Computed values

r²SCAN+rVV10 with HSE06 band edges gives VNi₃(101) (I4/mmm) deposited on Sr₂B₂O₅(001) (P2₁/c) (remark: this method failed a lab check: a barrier's change between two metals on one substrate) a Schottky barrier Φn of 1.11 eV and a Schottky barrier Φp of 5.06 eV.
r²SCAN with HSE06 band edges gives the interface between MoN and AlGaAs₂(110) (remark: this method failed a lab check: a barrier's change between two contacts on one III–V crystal; this method failed a lab check: a barrier's change between two nitrides or other such compounds on Si or Ge) a Schottky barrier Φn of 0.83 eV and a Schottky barrier Φp of 0.91 eV.
r²SCAN+rVV10 predicts that C2/m Sc2Si2O7(110) on C2/c Y2GeO5(20-1) has a work of separation per unit area of 1.37 J m⁻², a shortest distance across the interface of 1.99 Å and an interface dipole of 0.23 eV.
r²SCAN+rVV10 predicts that Cu₂CdGeTe₄(110) (I4̄2m) with a LiPb(112̄0) (R3̄m) overlayer has a shortest distance across the interface of 2.55 Å and an interface dipole of -0.90 eV.
r²SCAN+rVV10 predicts that Fd-3m YRh2(100) on Pnma CaSnO3(100) has a shortest distance across the interface of 2.12 Å and an interface dipole of -1.49 eV.
r2SCAN predicts that a crystalline ZrN/a-Al₂O₃ gate stack, interfacial oxygen 7 nm⁻² (remark: a learned potential made the glass) has a work function of the metal surface exposed by separating the interface of 4.621 eV.
r2SCAN predicts that HfNb on amorphous HfO2 (remark: a learned potential made the glass) has a work function of the metal surface exposed by separating the interface of 3.604 eV and a work of adhesion Wad for rigid separation of 3.745 J m⁻².
r²SCAN+rVV10 gives Pd₂B(110) (Pnnm) with a Ti₃Se₄(101̄0) (P6₃/m) overlayer a work of separation per unit area of 1.74 J m⁻², a shortest distance across the interface of 2.56 Å and a contact potential difference Φ(Ti₃Se₄) − Φ(Pd₂B) of -0.76 eV.